a-InGaZnO (In:Ga:Zn = 1:3:6), Zn atom (bonded to 5 O at 1.98 to 2.47 Å), quenched structure 4, no defects; r2SCAN with semicore states (remark: such values missed their lab check; a learned potential made the glass); ⁶⁷Zn quadrupole coupling constant (C_Q) -14.4 MHz
amorphous InGaZnO4, Zn atom (bonded to 5 O at 1.98 to 2.27 Å), quenched structure 3, no defects; r2SCAN with semicore states (remark: such values missed their lab check; a learned potential made the glass); ⁶⁷Zn quadrupole coupling constant (C_Q) 26.8 MHz
a-InGaZnO (In:Ga:Zn = 5:1:6), Zn atom (bonded to 5 O at 1.93 to 2.41 Å), quenched structure 4, no defects; r2SCAN with semicore states (remark: such values missed their lab check; a learned potential made the glass); ⁶⁷Zn quadrupole coupling constant (C_Q) -18.2 MHz